Simulation summary

formula  space group  functional  result
monoclinic CsTlTe₂ (cesium thallium telluride)  C2/c  r2SCAN+rVV10  cell volume per atom 43.9 Å³/atom
tetragonal Nb₅Ge₃  -  r2SCAN  mean specific surface energy of the Wulff polyhedron 2.09 J/m²; Wulff area ratio A_{hkl}/A_total for the dominant form 32 %; Wulff shape flatness 1.17; Wulff shape elongation 1; sphericity (Wulff construction) 0.97; formation energy of a 5 nm nanoparticle -0.273 eV atom⁻¹